{"formula": "orthorhombic Cu2SiSe3", "sg": "No. 44", "xc": "HSE06", "average volume per atom [Å³/atom]": 21.0}
{"formula": "PbSeS6", "sg": "C2", "xc": "PBE", "crystallographic density D_x [g/cm3]": 3.24, "decomposition energy ΔE_d (compound minus competing phases) [meV atom⁻¹]": 87, "cohesive energy E_c [eV atom⁻¹]": 3.04}